{"formula": "U₂V₂O₁₁", "sg": "P2₁/c, No. 14", "xc": "strained cells' levels (r2SCAN, without spin-orbit coupling)", "electron deformation potential [eV]": 1.5}
{"formula": "AgZnGaS₃", "sg": "Cm, No. 8", "xc": "r2SCAN", "maximum directional lattice thermal conductivity at 300 K from the Boltzmann transport equation with r2SCAN [W/mK]": 3.65}
{"formula": "Sr₂Rh₇P₆", "sg": "P4̄2₁m, No. 113", "case": "(100) surface plane", "xc": "r2SCAN", "E_surf [J/m2]": 1.25}
{"formula": "hexagonal CdS", "case": "temperature: 900, bands: hse06, carriers: holes, doping: 19", "xc": "perturbation theory (r2SCAN)", "ε∞ used in AMSET": 5.4}
{"formula": "Sn₄SbTe₃", "sg": "R3̄m, No. 166", "xc": "optB86b-vdW", "magnetic moment per atom [Bohr magnetons per atom]": 0.00}
{"formula": "Ta₂O₃(TeO₃)₂", "sg": "P2₁/c, No. 14", "xc": "r2SCAN+rVV10", "bulk modulus K [GPa]": 50}
{"formula": "SbP₃O₉", "sg": "Cc, No. 9", "case": "(001) surface plane", "xc": "r2SCAN", "remark": "may be polar", "E_surf [J/m2]": 0.54}
{"formula": "Na₆SrBr₈", "sg": "Fm3̄m, No. 225", "xc": "Boltzmann equation in r2SCAN", "wave-like tunneling fraction of the lattice thermal conductivity at 300 K from the Boltzmann transport equation with r2SCAN [%]": 17.70, "κL anisotropy (max/min) at 300 K from the r²SCAN phonon BTE": 1.00, "lowest principal lattice thermal conductivity at 300 K from the phonon Boltzmann equation with r2SCAN force constants [W/mK]": 0.97, "mean phonon Γ/ω at 300 K (r2SCAN BTE) [%]": 7.78, "directionally averaged lattice thermal conductivity κL at 300 K from the r2SCAN phonon BTE [W/mK]": 0.97, "r²SCAN κl,avg at T = 300 K and grain size d = 20 nm [W/mK]": 0.571}
{"formula": "Zn2Sn2SbP3", "sg": "P2221", "xc": "r2SCAN", "high-frequency dielectric constant": 12.84, "lowest optical phonon frequency ω_opt(Γ) [1/cm]": 56, "highest optical phonon frequency for q → 0 including the nonanalytic term [1/cm]": 330, "lowest polar phonon frequency [1/cm]": 290, "zero-frequency birefringence": 0.0372}
{"formula": "6H-Ba₃Cr₂MoO₉", "xc": "r2SCAN", "G [GPa]": 86, "Young's modulus E [GPa]": 215}
{"formula": "TiV₃O₈", "sg": "P1, No. 1", "xc": "r2SCAN+U", "remark": "without scattering by spins", "lattice thermal conductivity along the a axis at 300 K from the Boltzmann transport equation with r2SCAN+U [W/mK]": 8.15, "lattice thermal conductivity along the b axis at 300 K (BTE, r2SCAN+U) [W/mK]": 6.74, "phonon thermal conductivity in the c direction at 300 K from the BTE with r2SCAN+U force constants [W/mK]": 6.26, "r2SCAN+U Boltzmann-transport lattice thermal conductivity κl along the highest-κ direction at 300 K [W/mK]": 8.21, "r2SCAN+U BTE mean phonon thermal conductivity at 300 K neglecting phonon-isotope scattering [W/mK]": 7.07}
{"formula": "MnNi₂", "sg": "I4₁/amd, No. 141", "xc": "r2SCAN", "ρ [g cm⁻³]": 8.30, "E_hull (compound itself excluded from the hull) [meV/atom]": 41, "E_coh [eV per atom]": 4.35, "DOS at the Fermi level [per eV per atom]": 0.51}